Formula & Symmetry & Method & Result \\
\hline
terbium silver antimonide (Tb$_{5}$Ag$_{2}$Sb) & I4/mcm, No. 140 & r2SCAN+rVV10 & minimum plasma frequency over all directions 2.23 eV; max. eigenvalue of the ω$_{p}$ tensor 2.24 eV; plasma frequency ω$_{p}$ along a 2.24 eV; ω$_{p}$ (E ∥ b) 2.24 eV; c-axis plasma frequency 2.23 eV; rms Fermi velocity 2.44 10⁵ m/s \\
stannite Ag$_{2}$CdGeSe$_{4}$ & - & r²SCAN & magnetization M 0.00 μ_B/atom \\